RPBE ΔSCF on r2SCAN+rVV10 geometries gives a surface Ru atom (bonded to 6 Al and 4 Ru, and to N of the adsorbate; 0.1 Å above the adsorbate-free surface's top heavy atom) beside intact adsorbed NH3 on bare RuAl (110) substrate (surface coverage 1.00 nm⁻²) (remark: its lab check passed, but had no case like this) a Ru 3d5/2 relative binding energy (substrate line set to zero) of 0.20 eV.